Q: What does DFT-HSE06 give for rhombohedral Hf2Mn3Ir (space group R-3m, no. 166) ((11-20) plane strained biaxially by -3%) (remark: not the ground state)?
A: The computed bandgap energy is 0.00 eV.

Task: estimate the DFT-r2SCAN result for MoPt2Co (space group P4/mmm).
Answer: atomic volume 14.3 Å³ per atom

Task: estimate the r2SCAN+SOC result for monoclinic Zr2Zn (space group C2/m, no. 12).
Answer: electronic DOS in a window of about ±0.4 eV centered on the Fermi energy 0.838 states/eV per atom

Task: estimate the r2SCAN+SOC result for tetragonal Ta5V3W2Ru2 (space group I4mm, no. 107).
Answer: atomic volume 15.7 Å³ per atom